First-principles data

amorphous indium zinc oxide with an atomic In:Zn ratio of 1:3, Zn atom (bonded to 5 O at 1.98 to 2.40 Å), undefected host, quenched structure no. 2 by LAK on r2SCAN geometries (remark: such values missed their lab check; a learned potential made the glass) => ⁶⁷Zn quadrupolar coupling constant C_Q 19.6 MHz
an O dangling bond (backed by one Ge) near the interface of GeO2 on Ge(001), 5.0 Å into the amorphous GeO2 from interface 2 by TASK (remark: one site in one model; one charge is only metastable; the same calculation in HSE06 missed its lab check) => thermodynamic transition level ε(0/-1) relative to the Ge valence band maximum -0.51 eV
reaction Ir(acac)(CO)2(g) + Al(C2H5)3(g) → IrAl(s) + CH3C(O)CHCCH2(g) + 3 C2H4(g) + 2 CO(g) + H2(g) + H2O(g), acac: acetylacetonate by ωB97M(2) with measured sublimation enthalpies and rev-vdW-DF2's formation energy of the solid (remark: the same calculation in ωB97M-V missed its lab check) => ΔH(298 K) of reaction 3.68 eV
ion-pair production in the gas phase (e + PHCl2 → PHCl⁺ + Cl⁻ + e) by ωB97M-V//ωB97X-D3(BJ) (remark: not checked against measurements) => thermochemical threshold Eth(0 K) 8.76 eV
bare Pt(111) surface, ordered monolayer of the thiol C12H10S (R-SH → RS* + ½ H2, R = biphenyl-4-yl) by BEEF-vdW on rev-vdW-DF2 geometries (remark: this kind of calculation missed its lab check) => optimal packing density among 3.75, 4.28 and 5 (lowest energy per molecule) 3.75 molecules/nm²
substitutional B on one Si site 0.5 Å below the Si-terminated (112) surface of tetragonal MoSi2 by BEEF-vdW on rescaled rev-vdW-DF2 geometries (remark: the same calculation in rev-vdW-DF2 missed its lab check on pure metals) => substitutional incorporation energy (B source: gaseous BH3 minus 3/2 H2, Si sink: crystalline Si) -0.22 eV, solute segregation energy (zero at the corresponding site 4.4 Å deep, negative where this site is more stable) -1.15 eV
reaction Cu(P(CH3)3)(acac)* → Cu(CH3C(O)CHC(CH2)O)(P(CH3)3)* + H* on Al-terminated θ-CuAl2(001), acac: acetylacetonate by r2SCAN+rVV10//rev-vdW-DF2 (remark: the same calculation in rev-vdW-DF2 missed its lab check; a reactant or product has no intact minimum) => apparent activation energy relative to the gas-phase reactant -2.16 eV
2H-WSe2 (space group P63/mmc), interstitial Li by hybrid DFT (HSE06) (remark: a lower state may be missing; this method missed its lab check) => highest stable charge q 1 e, lowest stable charge state q 0.00 e
clean TiN(100) surface, reaction RuO4 → RuO2* + O* + O* (in which further bonds part too), surface cell area 1.16 nm² by r2SCAN+rVV10 (remark: other bonds change too) => Bader atomic charge of the Ti atom taking part in the reaction, at the transition state 1.93 e, Bader atomic charge of the Ru atom taking part in the reaction, at the transition state 1.09 e, Bader atomic charge of the O atom taking part in the reaction, at the transition state -1.07 e
SiGe (F-43m) with N on 0.926% of the Si sites (2.2×10²⁰ cm⁻³), ordered alloy, periodic array of neutral dopants, at the undoped r2SCAN lattice, no spin-orbit coupling by LAK on r2SCAN geometries (remark: not checked against measurements) => electron–dopant coupling strength (RMS matrix element × cell volume, Δk = 0.38 Å⁻¹, 0.00 eV from the CB edge) 98 eV Å³
the reaction AlH3* → AlH2* + H* on Al/Rh-terminated RhAl(110) by harmonic transition-state theory on optB88-vdW//rev-vdW-DF2 (remark: the same calculation in rev-vdW-DF2 missed its lab check on barriers) => log10(kf/s⁻¹) at 200 °C 12.8, log10(kf/s⁻¹) at 300 °C 12.9, log10(kf/s⁻¹) at 400 °C 12.9, 300 °C reverse rate constant per site at unit coverages, log10(k/s⁻¹) 12.2, log10 of the reactive uptake coefficient per gas-surface collision at T = 300 °C 0.0
melt-quenched amorphous InGaZnO4 (quench rate 3 K/ps), O atom (neighbours Ga at 1.81 Å (which has 4 O), Zn at 1.88 Å (4 O), In at 2.10 Å (5 O); 3.72 Å from the defect) at an O vacancy holding one H (charge -1; as H on metal; the missing O was bonded to 2 In and 1 Zn; nearest metals Zn at 1.4 Å, Ga at 1.5 Å, In at 2.4 Å, Zn at 2.9 Å and Zn at 3.5 Å) by DFT (r2SCAN) (remark: not checked against measurements; a learned potential made the glass; metals trap two of the electrons, and in HSE06 such forms are almost never as stable as charge +1; without the cell's charged background, about 0.2 eV higher per unit of positive charge; with the core hole its sign may differ) => initial-state O 1s core-level binding energy shift relative to the O average in the defect-free film -0.66 eV, initial-state oxygen 1s core-electron binding energy minus that of the same atom without the defect -1.09 eV
N2O on an otherwise clean Ir(111) surface, coverage 0.98 per nm², reacted: split into N2 (on Ir) and O (on Ir), 1 N-O bond opened by rev-vdW-DF2 (remark: the same calculation in r2SCAN+rVV10 missed its lab check; other products may be lower) => adsorption energy of the reacted state relative to the gas-phase molecule (negative if exothermic) -2.77 eV
Rh (space group Fm-3m, no. 225), (111) coherent twin boundary, 2% in-plane biaxial tension (strain) by DFT (r2SCAN) (remark: not checked against measurements) => planar fault energy 97.2 mJ/m²
GaN, Fe(Ga) center, charge -1, spin 2, about Cs symmetry, nucleus: Ga with 4 N at 1.92 to 1.96 Å, 3.15 Å from the atom with the most spin by r2SCAN on HSE06 geometries (remark: the isotropic part lacks core polarization; in a test radical the isotropic part was over 25% off the all-electron value) => A_iso(⁶⁹Ga) 11.6 MHz, ⁶⁹Ga anisotropic hyperfine parameter b (A∥ = a + 2b) 0.77 MHz
gas-phase dissociation MoMeF → MoMe + F by CCSD(T)//ωB97X-D3(BJ) (remark: not checked against measurements) => D_0 5.15 eV